{"compound": "YPdZnGe2 (yttrium palladium zinc germanide)", "space_group": "No. 119", "system": "Cu(Pd) center, site fraction 1/5", "method": "DFT (PBEsol)", "density of states within about 0.4 eV of the Fermi level [states/eV per atom]": 0.229}
{"compound": "CMn2Sc2Si2", "space_group": "No. 139", "method": "HSE06 hybrid DFT", "density of states within about 0.2 eV of the Fermi level [states/eV per atom]": 0.202, "spin polarisation near the Fermi level [%]": 84.04, "largest spin moment on one atom [μB]": 3.459}
{"compound": "AsIn3P2(100)", "space_group": "No. 5", "system": "6.3 Å thin film", "method": "GW (G0W0 from r2SCAN)", "calculated band gap [eV]": 1.66}
{"compound": "intermetallic MoNi3", "space_group": "No. 194", "method": "DFT (PBEsol)", "bulk modulus [GPa]": 255}
{"compound": "Pt4SSe6Te", "space_group": "No. 8", "system": "V(Se)^0 center (site 4 of 6), 24-site supercell, all Δμ = 0 relative to the elemental phases", "method": "r2SCAN+rVV10", "defect formation energy [eV]": 1.88}
{"compound": "intermetallic ZrIrPdAl", "space_group": "No. 216", "method": "vdW-DF-C09", "density of states within about 0.4 eV of the Fermi level [states/eV per atom]": 0.577}
{"compound": "In2SSe(110)", "space_group": "No. 31", "system": "7.6 Å thin film", "method": "PBEsol+D3(BJ)", "calculated band gap [eV]": 0.84}
{"compound": "ZrNiGe", "space_group": "P63mc", "system": "(10-10) surface, 7.1 Å film", "method": "HSEsol", "calculated band gap [eV]": 0.00}
{"compound": "intermetallic MgLaZn2In", "space_group": "No. 119", "system": "Mg(Zn)^0 center, 25-site supercell, all Δμ = 0 relative to the elemental phases", "method": "r2SCAN+SOC", "remark": "doubtful: it includes the strain energy of another functional's geometry", "defect formation energy [eV]": 0.75}
{"compound": "In5P4Sb", "space_group": "No. 44", "method": "sX-LDA", "calculated smallest direct gap [eV]": 0.175}
{"compound": "intermetallic MgLa2Zn", "space_group": "No. 225", "method": "PET-MAD-S 1.6 (machine-learned potential)", "shear modulus (Hill average) [GPa]": 10.54, "Young's modulus (Hill average) [GPa]": 28.71, "elastic constant C11 [GPa]": 39.17, "elastic constant C12 [GPa]": 32.43, "elastic constant C44 [GPa]": 21.52, "Poisson's ratio (Hill average)": 0.362}
{"compound": "GdPd2Si", "space_group": "Pnma", "system": "(001) surface, 8.3 Å film", "method": "SevenNet-0 (machine-learned potential)", "surface energy [J/m²]": 1.16}
{"compound": "CsPdTe", "space_group": "C2/m", "system": "(010) surface, 6.9 Å film", "method": "r2SCAN meta-GGA", "electron affinity [eV]": 3.18}
{"compound": "SnSi5 (tin silicide)", "space_group": "No. 156", "system": "Si(Sn)^0 center (site 1 of 2), 36-atom supercell, Sn-rich conditions", "method": "HSE06 hybrid DFT", "remark": "doubtful: it includes the strain energy of another functional's geometry", "defect formation energy [eV]": -0.84}
{"compound": "ScRh3C (scandium rhodium carbide)", "space_group": "No. 221", "system": "Mg(Sc) center, site fraction 1/8", "method": "vdW-DF2", "calculated gap between filled and empty levels [eV]": 0.000}
{"compound": "Zn2SeMoO7", "space_group": "P21", "system": "As substituting for O (site 6 of 7), 1 in 28", "method": "r2SCAN meta-GGA", "substitution energy [eV]": 5.51}